Simulation summary

| Compound | Symmetry | Theory | ΔE_f [eV/atom] |
|---|---|---|---|
| ordered Hf0.5Zr0.5STe | P3m1, no. 156 | optPBE-vdW | -1.30 |